DFT results

Q: What does HSE06+BSE give for rocksalt MgSe (Fm3̄m)?
A: The refractive index at 589 nm with excitons is 2.779.
Measurements on it find a refractive index of 2.44 (rock salt, at 589 nm).

Task: estimate the HSE06+BSE result for Na₂TlInBr₄ (P2/m).
Answer: refractive index at 589 nm with excitons 2.317

Task: estimate the HSE06+BSE result for BeTe (F-43m).
Answer: refractive index at 589 nm with excitons 2.986
Experimentally, it has a refractive index of 2.65 (at 589 nm).

Q: What does G0W0+BSE give for cubic BAs (F4̄3m) (uniaxial strain ε = -2% along [001])?
A: The refractive index at 589 nm with excitons is 3.355.
As measured, unstrained BAs (zincblende, F-43m) has a refractive index of 3.04 (at 908 nm).